First-principles data

GGA-PBEsol gives K2TlInO2Se2 [#25] a cell volume per atom of 26.3 Å^3/atom.